Relaxed structures from a DFT study of Cu(hfac)(vtms) adsorbed on Al/Cu-terminated η2-CuAl(001) (axes b < c < a)

They can include metastable forms and reference structures, such as a clean host or a free molecule. Learned potentials proposed many of the starting structures, and made any amorphous part.

A slab (Al72C10Cu67F6H13O2Si), relaxed in rev-vdW-DF2 with the first 96 atoms held:
171
Lattice="12.7364 0 0 -3.9308 11.6078 0 0 0 32.5" pbc="T T F"
Al 2.988 1.012 6
Al 9.356 1.012 6
Cu 0.957 2.48 6.026
Cu 7.325 2.48 6.026
Al 1.677 4.881 6
Al 8.045 4.881 6
Cu -0.354 6.35 6.026
Cu 6.015 6.35 6.026
Al 0.367 8.75 6
Al 6.735 8.75 6
Cu -1.664 10.219 6.026
Cu 4.704 10.219 6.026
Al 0.236 0.08 6.053
Al 6.604 0.08 6.053
Al -1.074 3.949 6.053
Al 5.294 3.949 6.053
Al -2.385 7.819 6.053
Al 3.984 7.819 6.053
Cu 3.058 3.192 7.314
Cu 9.426 3.192 7.314
Cu 1.748 7.061 7.314
Cu 8.116 7.061 7.314
Cu 0.438 10.931 7.314
Cu 6.806 10.931 7.314
Cu 5.284 1.789 7.399
Cu 11.652 1.789 7.399
Cu 3.973 5.659 7.399
Cu 10.341 5.659 7.399
Cu 2.663 9.528 7.399
Cu 9.031 9.528 7.399
Al 0.909 2.464 8.638
Al 7.277 2.464 8.638
Al -0.401 6.334 8.638
Al 5.967 6.334 8.638
Al -1.711 10.203 8.638
Al 4.657 10.203 8.638
Al 3.487 1.181 8.86
Al 9.855 1.181 8.86
Al 2.177 5.05 8.86
Al 8.545 5.05 8.86
Al 0.866 8.919 8.86
Al 7.235 8.919 8.86
Al 4.754 3.767 9.083
Al 11.123 3.767 9.083
Al 3.444 7.636 9.083
Al 9.812 7.636 9.083
Al 2.134 11.505 9.083
Al 8.502 11.505 9.083
Cu 1.69 0.572 10.321
Cu 8.059 0.572 10.321
Cu 0.38 4.442 10.321
Cu 6.748 4.442 10.321
Cu -0.93 8.311 10.321
Cu 5.438 8.311 10.321
Cu 2.605 3.039 10.406
Cu 8.974 3.039 10.406
Cu 1.295 6.908 10.406
Cu 7.663 6.908 10.406
Cu -0.015 10.777 10.406
Cu 6.353 10.777 10.406
Al 3.986 1.35 11.72
Al 10.354 1.35 11.72
Al 0.37 2.282 11.668
Al 6.738 2.282 11.668
Cu 4.707 3.75 11.694
Cu 11.075 3.75 11.694
Al 2.676 5.219 11.72
Al 9.044 5.219 11.72
Al -0.941 6.151 11.668
Al 5.427 6.151 11.668
Cu 3.397 7.62 11.694
Cu 9.765 7.62 11.694
Al 1.366 9.088 11.72
Al 7.734 9.088 11.72
Al -2.251 10.02 11.668
Al 4.117 10.02 11.668
Cu 2.086 11.489 11.694
Cu 8.455 11.489 11.694
Cu 1.75 0.593 12.982
Cu 8.119 0.593 12.982
Cu 0.44 4.462 12.982
Cu 6.808 4.462 12.982
Cu -0.87 8.331 12.982
Cu 5.498 8.331 12.982
Cu 2.666 3.059 13.067
Cu 9.034 3.059 13.067
Cu 1.355 6.928 13.067
Cu 7.723 6.928 13.067
Cu 0.045 10.798 13.067
Cu 6.413 10.798 13.067
Al 4.659 3.734 14.305
Al 11.028 3.734 14.305
Al 3.349 7.604 14.305
Al 9.717 7.604 14.305
Al 2.039 11.473 14.305
Al 8.407 11.473 14.305
Al 0.855 2.445 14.543
Al -0.469 6.312 14.536
Al 5.909 6.299 14.549
Al -1.767 10.179 14.543
Al 7.276 2.49 14.616
Al 4.623 10.174 14.584
Al 3.434 1.157 14.719
Al 9.841 1.172 14.696
Al 7.199 8.884 14.739
Al 2.115 5.032 14.768
Al 8.473 5.064 14.786
Al 0.824 8.893 14.792
Cu 7.637 0.427 16.038
Cu 5.419 1.837 15.987
Cu 11.81 1.854 16.06
Cu 4.123 5.719 16.077
Cu 10.492 5.697 16.084
Cu 9.195 9.568 16.074
Cu 1.192 0.407 16.157
Cu 6.276 4.239 16.227
Cu -0.093 4.29 16.158
Cu -1.382 8.163 16.179
Cu 4.977 8.168 16.155
Cu 2.821 9.634 16.159
Al 4 3.501 17.142
Al 7.696 11.23 17.119
Cu 9.689 1.126 17.163
Cu 3.294 1.151 17.186
Al 10.298 3.471 17.154
Al 9.047 7.344 17.157
Al 2.713 7.399 17.221
Cu 7.084 8.844 17.227
Al 1.313 2.617 17.313
Cu 8.357 4.92 17.312
Cu 2.017 5.012 17.287
Al 0.036 6.492 17.292
Al 6.387 6.462 17.315
Cu 0.711 8.929 17.322
Al -1.248 10.39 17.29
Al 1.475 11.425 17.424
Al 5.04 10.342 17.48
Al 7.517 2.42 17.637
Cu 2.601 9.416 18.873
O 6.024 0.249 19.033
O 4.522 10.288 19.23
C 6.841 1.344 19.397
H 4.64 6.381 19.357
F 4.888 2.724 19.746
C 4.794 11.355 20.04
C 8.072 0.928 20.112
H 2.092 4.999 20.163
H 1.025 7.775 20.186
H 5.275 7.827 20.206
C 6.036 2.246 20.327
C 4.819 6.837 20.348
F 7.073 10.671 20.296
C 1.953 8.187 20.608
F 6.754 3.338 20.713
H 8.491 1.66 20.805
H 1.043 10.146 20.784
H 5.532 6.191 20.886
C 1.928 9.519 20.933
C 5.949 11.064 20.968
C 2.343 5.252 21.209
Si 3.199 6.919 21.301
F 5.626 1.622 21.467
H 2.748 9.994 21.482
H 2.995 4.453 21.594
F 10.23 0.507 21.741
H 1.409 5.239 21.791
F 5.642 10.028 21.808
C 3.549 7.411 23.078
H 4.042 8.393 23.134
H 4.216 6.675 23.552
H 2.622 7.461 23.668

A slab (Al72C10Cu67F6H13O2Si), relaxed in rev-vdW-DF2 with the first 96 atoms held:
171
Lattice="12.7364 0 0 -3.9308 11.6078 0 0 0 32.5" pbc="T T F"
Al 2.988 1.012 6
Al 9.356 1.012 6
Cu 0.957 2.48 6.026
Cu 7.325 2.48 6.026
Al 1.677 4.881 6
Al 8.045 4.881 6
Cu -0.354 6.35 6.026
Cu 6.015 6.35 6.026
Al 0.367 8.75 6
Al 6.735 8.75 6
Cu -1.664 10.219 6.026
Cu 4.704 10.219 6.026
Al 0.236 0.08 6.053
Al 6.604 0.08 6.053
Al -1.074 3.949 6.053
Al 5.294 3.949 6.053
Al -2.385 7.819 6.053
Al 3.984 7.819 6.053
Cu 3.058 3.192 7.314
Cu 9.426 3.192 7.314
Cu 1.748 7.061 7.314
Cu 8.116 7.061 7.314
Cu 0.438 10.931 7.314
Cu 6.806 10.931 7.314
Cu 5.284 1.789 7.399
Cu 11.652 1.789 7.399
Cu 3.973 5.659 7.399
Cu 10.341 5.659 7.399
Cu 2.663 9.528 7.399
Cu 9.031 9.528 7.399
Al 0.909 2.464 8.638
Al 7.277 2.464 8.638
Al -0.401 6.334 8.638
Al 5.967 6.334 8.638
Al -1.711 10.203 8.638
Al 4.657 10.203 8.638
Al 3.487 1.181 8.86
Al 9.855 1.181 8.86
Al 2.177 5.05 8.86
Al 8.545 5.05 8.86
Al 0.866 8.919 8.86
Al 7.235 8.919 8.86
Al 4.754 3.767 9.083
Al 11.123 3.767 9.083
Al 3.444 7.636 9.083
Al 9.812 7.636 9.083
Al 2.134 11.505 9.083
Al 8.502 11.505 9.083
Cu 1.69 0.572 10.321
Cu 8.059 0.572 10.321
Cu 0.38 4.442 10.321
Cu 6.748 4.442 10.321
Cu -0.93 8.311 10.321
Cu 5.438 8.311 10.321
Cu 2.605 3.039 10.406
Cu 8.974 3.039 10.406
Cu 1.295 6.908 10.406
Cu 7.663 6.908 10.406
Cu -0.015 10.777 10.406
Cu 6.353 10.777 10.406
Al 3.986 1.35 11.72
Al 10.354 1.35 11.72
Al 0.37 2.282 11.668
Al 6.738 2.282 11.668
Cu 4.707 3.75 11.694
Cu 11.075 3.75 11.694
Al 2.676 5.219 11.72
Al 9.044 5.219 11.72
Al -0.941 6.151 11.668
Al 5.427 6.151 11.668
Cu 3.397 7.62 11.694
Cu 9.765 7.62 11.694
Al 1.366 9.088 11.72
Al 7.734 9.088 11.72
Al -2.251 10.02 11.668
Al 4.117 10.02 11.668
Cu 2.086 11.489 11.694
Cu 8.455 11.489 11.694
Cu 1.75 0.593 12.982
Cu 8.119 0.593 12.982
Cu 0.44 4.462 12.982
Cu 6.808 4.462 12.982
Cu -0.87 8.331 12.982
Cu 5.498 8.331 12.982
Cu 2.666 3.059 13.067
Cu 9.034 3.059 13.067
Cu 1.355 6.928 13.067
Cu 7.723 6.928 13.067
Cu 0.045 10.798 13.067
Cu 6.413 10.798 13.067
Al 4.659 3.734 14.305
Al 11.028 3.734 14.305
Al 3.349 7.604 14.305
Al 9.717 7.604 14.305
Al 2.039 11.473 14.305
Al 8.407 11.473 14.305
Al -0.459 6.309 14.544
Al -1.762 10.184 14.546
Al 0.848 2.45 14.551
Al 7.219 2.432 14.556
Al 5.928 6.302 14.58
Al 4.641 10.217 14.603
Al 0.823 8.894 14.718
Al 7.214 8.912 14.692
Al 3.426 1.162 14.772
Al 9.778 1.182 14.791
Al 2.131 5.036 14.783
Al 8.499 5.011 14.755
Cu 2.812 9.559 16.02
Cu 5.433 1.85 16.079
Cu 11.796 1.829 16.087
Cu 10.501 5.69 16.073
Cu 4.116 5.784 16.139
Cu 5.001 8.153 16.054
Cu 9.195 9.588 16.054
Cu 1.213 0.429 16.173
Cu 7.584 0.359 16.235
Cu -0.078 4.29 16.178
Cu 6.269 4.306 16.179
Cu -1.424 8.135 16.165
Al 10.338 3.471 17.149
Al 8.997 7.346 17.105
Cu 7.082 8.851 17.143
Al 1.366 11.237 17.125
Al 7.664 11.203 17.113
Al 4.016 3.547 17.18
Cu 0.683 8.88 17.177
Cu 9.658 1.046 17.324
Cu 3.327 1.144 17.288
Al 1.354 2.645 17.317
Al 7.676 2.588 17.331
Cu 8.379 4.975 17.253
Cu 2.049 5.061 17.305
Al 0.103 6.515 17.272
Al -1.304 10.352 17.31
Al 6.311 6.466 17.51
Al 2.824 7.549 17.533
Al 4.925 10.159 17.601
O 4.616 9.261 19.2
O 5.985 6.646 19.307
C 3.504 8.361 19.415
Cu 6.482 8.63 19.662
F 2.235 10.392 19.697
F 5.231 3.981 19.931
H 8.134 10.572 19.969
C 4.887 6.332 20.05
C 3.785 7.104 20.143
H 9.018 8.298 20.098
C 2.485 9.153 20.222
F 1.292 8.51 20.328
H 9.894 1.018 20.626
C 8.181 8.601 20.737
C 7.675 9.898 20.71
C 5.034 5.038 20.796
H 2.974 6.728 20.769
H 4.672 11.409 20.764
C 9.389 0.328 21.323
F 3.954 4.732 21.546
F 2.902 9.394 21.503
F 6.119 5.046 21.614
H 7.953 7.916 21.563
H 8.904 0.937 22.102
Si 6.686 10.741 22.085
H 12.403 0.836 22.491
H 5.181 8.791 22.541
C 11.874 0.092 23.107
C 5.856 9.425 23.134
H 8.696 11.031 23.549
H 6.597 8.775 23.625
H 11.375 0.632 23.927
H 5.253 9.895 23.927
